Calculated properties

Compound & Symmetry & Method & Result \\
\hline
TiAg2In & Fm-3m & GGA-PBEsol & ρ 8.975 g/cm³; nearest-neighbor distance averaged over all atoms 2.833 angstrom; unit cell dimension a 6.543 angstrom; average distance from the Ag site to its 8 nearest neighbors 2.833 angstrom \\
RuRh & P-3m1 & GGA-PBEsol & ρ 12.61 g/cm³; nearest-neighbor distance averaged over all atoms 2.611 angstrom; unit cell dimension a 2.694 angstrom; c-axis lattice parameter 8.551 angstrom; average distance from the Rh site to its 12 nearest neighbors 2.685 angstrom \\